First-principles data

r2SCAN meta-GGA run on GaZnNi2 in No. 225 finished: modulus of elasticity in shear = 42 GPa, Young's modulus E = 116 GPa
r2SCAN meta-GGA run on OsSi2P4 in P1 finished: modulus of elasticity in shear = 110 GPa, Young's modulus E = 263 GPa
r2SCAN meta-GGA run on AgNiO2 in C2/m finished: modulus of elasticity in shear = 41 GPa, Young's modulus E = 114 GPa
r2SCAN meta-GGA run on Co6Sc12Sb in No. 204 finished: modulus of elasticity in shear = 40 GPa, Young's modulus E = 103 GPa
r2SCAN meta-GGA run on LuV31C31H in No. 107 finished: modulus of elasticity in shear = 207 GPa, Young's modulus E = 504 GPa
r2SCAN meta-GGA run on delta-Gd2Si2O7 in No. 62 finished: modulus of elasticity in shear = 61 GPa, Young's modulus E = 156 GPa
r2SCAN meta-GGA run on Pb2Ga14La3 in No. 139 finished: modulus of elasticity in shear = 18 GPa, Young's modulus E = 47 GPa
r²SCAN+rVV10 run on Sb3O4F7 in No. 11 finished: modulus of elasticity in shear = 26 GPa, Young's modulus E = 61 GPa
r²SCAN+rVV10 run on Mn4(OH)9F7·H2O in P1 finished: modulus of elasticity in shear = 31 GPa, Young's modulus E = 77 GPa
r2SCAN meta-GGA run on GaInCs2F6 in No. 225 finished: modulus of elasticity in shear = 15 GPa, Young's modulus E = 40 GPa
DFT (PBEsol) run on Zr3NaO2N2 in No. 166 finished: modulus of elasticity in shear = 92 GPa, Young's modulus E = 230 GPa
r²SCAN+U+rVV10 run on V2OF8 in P-1 finished: modulus of elasticity in shear = 15 GPa, Young's modulus E = 36 GPa
r2SCAN meta-GGA run on Hf12Si13 in No. 59 finished: modulus of elasticity in shear = 103 GPa, Young's modulus E = 253 GPa
r²SCAN+rVV10 run on HfTl4S4 in No. 14 finished: modulus of elasticity in shear = 10 GPa, Young's modulus E = 26 GPa
r2SCAN meta-GGA run on Pt2Pd2Ni in No. 123 finished: modulus of elasticity in shear = 79 GPa, Young's modulus E = 211 GPa
r2SCAN meta-GGA run on Ti2ScN3 in No. 129 finished: modulus of elasticity in shear = 185 GPa, Young's modulus E = 449 GPa
r²SCAN+rVV10 run on Ba7Bi3 in I4/mmm finished: modulus of elasticity in shear = 13 GPa, Young's modulus E = 33 GPa
r²SCAN+rVV10 run on SnO2 in No. 62 finished: modulus of elasticity in shear = 63 GPa, Young's modulus E = 166 GPa; vs measured: SnO2 (P42/mnm): shear modulus 101.7 GPa, Young's modulus 233 GPa
r²SCAN+rVV10 run on K6Bi2O in C2/m finished: modulus of elasticity in shear = 8 GPa, Young's modulus E = 21 GPa
r2SCAN meta-GGA run on WScC2 in No. 227 finished: modulus of elasticity in shear = 204 GPa, Young's modulus E = 489 GPa
r2SCAN meta-GGA run on Ga6In9TlK2O24 in No. 164 finished: modulus of elasticity in shear = 65 GPa, Young's modulus E = 171 GPa
r²SCAN+rVV10 run on CoAgSbTe3 in No. 4 finished: modulus of elasticity in shear = 34 GPa, Young's modulus E = 88 GPa
r2SCAN meta-GGA run on HfC2N4 in No. 60 finished: modulus of elasticity in shear = 20 GPa, Young's modulus E = 54 GPa
r2SCAN meta-GGA run on Cr7Rb3O12 in No. 12 finished: modulus of elasticity in shear = 71 GPa, Young's modulus E = 178 GPa